MnFeAl2Sn2 in P-4m2 | PET-OMat-S (machine-learned potential) | lowest optical-branch frequency at the BZ center (negative for an imaginary mode) 91.11 cm^-1